trigonal Eu2 O2 Se1 in P-3m1, trigonal, +4.5% uniaxial strain along [11-20], other dimensions held
functional: PET-OMat-S (machine-learned potential)
E_strain: 13.84 meV per atom
longitudinal stress in uniaxial tension (+) or compression (−): 4.928 GPa

monoclinic Al5 Co2 Cu1 Pt1 Ru1 in Cm, monoclinic, +3% uniaxial strain along [010]
functional: SevenNet-l3i5 (machine-learned potential)
E_strain: 5.759 meV per atom
longitudinal stress in uniaxial tension (+) or compression (−): 4.406 GPa

triclinic Al2 Mo1 Nb1 Ti1 in P-1, triclinic, -1% uniaxial strain along [001]
functional: PET-OMAD-S (machine-learned potential)
E_strain: 0.710 meV per atom
longitudinal stress in uniaxial tension (+) or compression (−): -1.426 GPa

orthorhombic Ge1 Hf1 Pt1 in Pnma, orthorhombic, +1.5% biaxial strain in the (010) plane, other dimensions held
functional: HSE12s
E_strain: 9.921 meV per atom
mean in-plane stress σ∥ (positive = tensile): 6.116 GPa